DFT-r2SCAN predicts that the (112̄1) face of Zr₃O (space group #182) (terminated by 3 Zr over O and, on the other side, terminated by O over 3 Zr) has a mean surface energy of 1.78 J/m² and a mean tensile surface stress averaged over directions of 1.8 N/m.
DFT-r2SCAN gives the (101̄) face of double perovskite Ca₂ScSbO₆ (terminated by O over O and O) an outer atoms move out from slab middle (O) of -0.27 Å.
r²SCAN with HSE06 band edges predicts that an interstitial lithium atom in bismuth oxide (space group #14) (at the allowed chemical potentials that minimize its formation energy) (remark: further charges may be stable) has a formation energy with Fermi level in mid gap of 0.51 eV.
r²SCAN+rVV10 with HSE06 band edges predicts that a selenium-on-tellurium antisite defect in Sb₂TeSe₂ (space group #160) (at the allowed chemical potentials that minimize its formation energy) has a formation energy with Fermi level at valence band top (charge 0) of 0.10 eV.
r²SCAN with HSE06 band edges predicts that a chromium substitutional on magnesium in ordered Mg₀.₂₅Zn₀.₇₅Se (space group #215) (at the allowed chemical potentials that minimize its formation energy) has a formation energy with Fermi level at valence band top (charge +2) of -0.43 eV, a formation energy with Fermi level at valence band top (charge +1) of -0.16 eV, a formation energy with Fermi level at valence band top (charge 0) of 0.79 eV and a formation energy with Fermi level at valence band top (charge -1) of 3.01 eV.
DFT-r2SCAN predicts that the (110) surface of CuBe2GaS4 (space group I-42m) (ending in CuGaS2 over Be2S2 and, on the other side, ending in Be2S2 over CuGaS2) has a mean surface energy of 0.61 J/m², a filled surface states above valence top of 0.27 eV, an empty surface states below conduction bottom of 0.24 eV and a mean tensile surface stress averaged over directions of 0.2 N/m.
r²SCAN with HSE06 band edges predicts that Zn on C's site in 4H-SiC (space group P63mc) (site 2b at 1/3 2/3 0.44) (remark: further charges may be stable) has a transition level above valence band (+4/+3) of 0.26 eV, a transition level below conduction band (+4/+3) of 2.88 eV, a transition level above valence band (+3/+2) of 0.64 eV, a transition level below conduction band (+3/+2) of 2.51 eV, a transition level above valence band (+2/+1) of 1.00 eV and a transition level below conduction band (+2/+1) of 2.14 eV.
DFT-HSE06 predicts that the (311̄) face of Ba₂Hf₃O₈ (space group #12) (terminated by O over O and Hf, from the bulk band edges) has an electron affinity of 1.17 eV.